Calculated properties

Formula, Symmetry, System, Functional, Remark, Result
B3 AlP, -, "Cu_Al, q = -2, defect density 1×10²⁰ cm⁻³, RTA at 300 K, without phonon-carrier scattering", HSE06 (partly with r²SCAN force constants) + T-matrix and Boltzmann transport, the same calculation in r2SCAN missed its lab check on dopants that give free carriers; the defect's scattering is probably a little low, frequency below which phonons contribute 50% of κL 2.2 THz; phonon mean-free-path threshold below which 50% of heat conduction occurs 230 nm
beta-Si3N4, P63/m, "Mg on Si's site, neutral, 2 unpaired electrons, 1e20 defects/cm³, 300 K, relaxation-time approximation", HSE06 (partly with r²SCAN force constants) + T-matrix and Boltzmann transport, the same calculation in r2SCAN missed its lab check; leaves out scattering by the defect's spin or reorientation; this method makes the pure crystal's conductivity far too high; the force constants are rough, frequency below which phonons contribute 50% of κL 2.7 THz; phonon mean-free-path threshold below which 50% of heat conduction occurs 310 nm
zinc-blende Ge0.5Si0.5, -, "Y_Si, ordered structure, charge state +1, off-center Y, free-carrier scattering neglected, defect concentration 1 × 10²⁰ cm⁻³, 300 K, RTA", HSE06 (partly with r²SCAN force constants) + T-matrix and Boltzmann transport, "the same calculation in r2SCAN missed its lab check on dopants that give free carriers; rough, as its electronic state depends on the k-points; the real, disordered material conducts heat much less well", frequency below which phonons contribute 50% of κL 1.1 THz; phonon mean-free-path threshold below which 50% of heat conduction occurs 740 nm
InP, -, "Te_P, q = +1, defect density 1×10²⁰ cm⁻³, RTA at 300 K, without phonon-carrier scattering", r²SCAN + T-matrix and Boltzmann transport, this method missed its lab check on dopants that give free carriers; the defect's scattering is probably a little low, frequency below which phonons contribute 50% of κL 1.2 THz; phonon mean-free-path threshold below which 50% of heat conduction occurs 240 nm
3C-SiC, -, "Cu_i, q = +1, defect density 1×10²⁰ cm⁻³, RTA at 300 K, without phonon-carrier scattering", HSE06 (partly with r²SCAN force constants) + T-matrix and Boltzmann transport, the same calculation in r2SCAN missed its lab check on dopants that give free carriers; the defect's scattering is probably a little low; may not be converged in the phonon mesh, frequency below which phonons contribute 50% of κL 2.6 THz; phonon mean-free-path threshold below which 50% of heat conduction occurs 1200 nm
α-Al2O3, -, "Fe_Al, RTA at 300 K, q = +2, S = 3/2, n_def = 1×10²⁰ cm⁻³, without phonon–carrier scattering", PBEsol (partly with r²SCAN force constants) + T-matrix and Boltzmann transport, the same calculation in r2SCAN missed its lab check on dopants that give free carriers; the defect's scattering is probably a little low; leaves out scattering by the defect's spin or reorientation, frequency below which phonons contribute 50% of κL 4.3 THz; phonon mean-free-path threshold below which 50% of heat conduction occurs 57 nm
ZnInGaO4, No. 160, "P_Ga, ordered host, 1×10²⁰ defects per cm³ in charge state +2, at 300 K, within the RTA, excluding free-carrier scattering", r²SCAN + T-matrix and Boltzmann transport, "this method missed its lab check on dopants that give free carriers; the defect's scattering is probably a little low; the real, disordered material conducts heat much less well", frequency below which phonons contribute 50% of κL 1.5 THz; phonon mean-free-path threshold below which 50% of heat conduction occurs 220 nm
bromellite (BeO), -, "B_Be, 1E20 defects/cm3 of charge -1, B relaxes away from the ideal site, no phonon scattering by carriers, single-mode RTA, 300 K", r²SCAN + T-matrix and Boltzmann transport, this method missed its lab check on dopants that give free carriers; the defect's scattering is probably a little low, frequency below which phonons contribute 50% of κL 9.0 THz; phonon mean-free-path threshold below which 50% of heat conduction occurs 31 nm
GaP, -, "vanadium dopant on a gallium site, neutral charge state, spin moment 2 μB, defect density 1×10²⁰ cm⁻³, within the RTA at 300 K", PBEsol (partly with r²SCAN force constants) + T-matrix and Boltzmann transport, "the same calculation in r2SCAN missed its lab check; leaves out scattering by the defect's spin or reorientation; from a small supercell, whose images affect the defect strongly", frequency below which phonons contribute 50% of κL 1.8 THz; phonon mean-free-path threshold below which 50% of heat conduction occurs 550 nm
cubic BAs, F-43m, "Se on As's site, charge +1, no free-carrier scattering, 1e20 defects/cm³, 300 K, relaxation-time approximation", HSE06 (partly with r²SCAN force constants) + T-matrix and Boltzmann transport, the same calculation in r2SCAN missed its lab check on dopants that give free carriers, frequency below which phonons contribute 50% of κL 5.3 THz; phonon mean-free-path threshold below which 50% of heat conduction occurs 610 nm
diamond (C), -, "O_C, q = +1, S = 1/2, n_def = 1 × 10²⁰ cm⁻³, T = 300 K, RTA solution, no scattering by free electrons or holes", r²SCAN + T-matrix and Boltzmann transport, this method missed its lab check on dopants that give free carriers; leaves out scattering by the defect's spin or reorientation, frequency below which phonons contribute 50% of κL 6.4 THz; phonon mean-free-path threshold below which 50% of heat conduction occurs 1300 nm
wurtzite AlN, P63mc, "Cl on N's site, charge +2, no free-carrier scattering, 1e20 defects/cm³, 300 K, relaxation-time approximation", r²SCAN + T-matrix and Boltzmann transport, this method missed its lab check on dopants that give free carriers; the defect's scattering is probably a little low, frequency below which phonons contribute 50% of κL 3.1 THz; phonon mean-free-path threshold below which 50% of heat conduction occurs 800 nm
AlAs, -, "Ge_As, q = -1, defect density 1×10²⁰ cm⁻³, RTA at 300 K, without phonon-carrier scattering", PBEsol (partly with r²SCAN force constants) + T-matrix and Boltzmann transport, the same calculation in r2SCAN missed its lab check on dopants that give free carriers; the defect's scattering is probably a little low; the change in the bonds probably reaches beyond the atoms calculated, frequency below which phonons contribute 50% of κL 1.9 THz; phonon mean-free-path threshold below which 50% of heat conduction occurs 380 nm
GaN, -, "Sn_Ga, q = +1, defect density 1×10²⁰ cm⁻³, RTA at 300 K, without phonon-carrier scattering", r²SCAN + T-matrix and Boltzmann transport, this method missed its lab check on dopants that give free carriers; the defect's scattering is probably a little low, frequency below which phonons contribute 50% of κL 2.5 THz; phonon mean-free-path threshold below which 50% of heat conduction occurs 500 nm
MgO, Fm-3m, "interstitial Cu, charge +1, no free-carrier scattering, 1e20 defects/cm³, 300 K, relaxation-time approximation", r²SCAN + T-matrix and Boltzmann transport, "this method missed its lab check on dopants that give free carriers; the defect's scattering is probably a little low; may not be converged in the phonon mesh; rough, as an atom is too loosely held to be harmonic", frequency below which phonons contribute 50% of κL 6.4 THz; phonon mean-free-path threshold below which 50% of heat conduction occurs 24 nm
rutile SnO2, P42/mnm, "Sc on Sn's site, charge -1, no free-carrier scattering, 1e20 defects/cm³, 300 K, relaxation-time approximation", PBEsol (partly with r²SCAN force constants) + T-matrix and Boltzmann transport, the same calculation in r2SCAN missed its lab check on dopants that give free carriers; the defect's scattering is probably a little low, frequency below which phonons contribute 50% of κL 2.8 THz; phonon mean-free-path threshold below which 50% of heat conduction occurs 63 nm
InAs, -, "C_In, q = +1, defect density 1×10²⁰ cm⁻³, RTA at 300 K, without phonon-carrier scattering", HSE06 (partly with r²SCAN force constants) + T-matrix and Boltzmann transport, "the same calculation in r2SCAN missed its lab check on dopants that give free carriers; the defect's scattering is probably a little low; from a small supercell, whose images affect the defect strongly", frequency below which phonons contribute 50% of κL 0.97 THz; phonon mean-free-path threshold below which 50% of heat conduction occurs 480 nm
zinc-blende BP, No. 216, "Mg_B, q = -1, defect density 1×10²⁰ cm⁻³, RTA at 300 K, without phonon-carrier scattering", r²SCAN + T-matrix and Boltzmann transport, this method missed its lab check on dopants that give free carriers, frequency below which phonons contribute 50% of κL 3.0 THz; phonon mean-free-path threshold below which 50% of heat conduction occurs 710 nm
cubic BN, -, "RTA, 300 K", r²SCAN + Boltzmann transport (3- and 4-phonon and isotope scattering), -, frequency below which phonons contribute 10% of κL 2.6 THz; frequency below which phonons contribute 50% of κL 11 THz; frequency below which phonons contribute 90% of κL 20 THz
Si, -, "W_i, neutral defects, 1 × 10²⁰ cm⁻³, 300 K, RTA", PBEsol (partly with r²SCAN force constants) + T-matrix and Boltzmann transport, "the same calculation in r2SCAN missed its lab check; from a small supercell, whose images affect the defect strongly", frequency below which phonons contribute 50% of κL 1.0 THz; phonon mean-free-path threshold below which 50% of heat conduction occurs 1100 nm
corundum-type Ga2O3, -, "H_i, q = +1, defect density 1×10²⁰ cm⁻³, RTA at 300 K, without phonon-carrier scattering", HSE06 (partly with r²SCAN force constants) + T-matrix and Boltzmann transport, the same calculation in r2SCAN missed its lab check on dopants that give free carriers; the defect's scattering is probably a little low, frequency below which phonons contribute 50% of κL 2.5 THz; phonon mean-free-path threshold below which 50% of heat conduction occurs 58 nm
ZnO, -, "Ti_Zn, q = +2, defect density 1×10²⁰ cm⁻³, RTA at 300 K, without phonon-carrier scattering", r²SCAN + T-matrix and Boltzmann transport, this method missed its lab check on dopants that give free carriers; the defect's scattering is probably a little low, frequency below which phonons contribute 50% of κL 1.9 THz; phonon mean-free-path threshold below which 50% of heat conduction occurs 120 nm
m-HfO2, -, "Al_Hf, q = -1, defect density 1×10²⁰ cm⁻³, RTA at 300 K, without phonon-carrier scattering", HSE06 (partly with r²SCAN force constants) + T-matrix and Boltzmann transport, the same calculation in r2SCAN missed its lab check on dopants that give free carriers; the defect's scattering is probably a little low; the host's anharmonic force constants fit less well than usual, frequency below which phonons contribute 50% of κL 2.1 THz; phonon mean-free-path threshold below which 50% of heat conduction occurs 40 nm